{"formula": "CuIn₂Se₃Br", "sg": "Cm", "xc": "r2SCAN", "enthalpy of formation [eV atom⁻¹]": -0.62}
{"formula": "intermetallic ThU₃Al₈", "sg": "R3m", "xc": "r2SCAN", "largest atomic magnetic moment [μB]": 2.64, "J_s [T]": 0.18, "magnitude of the spin polarisation P at the Fermi energy [%]": 2}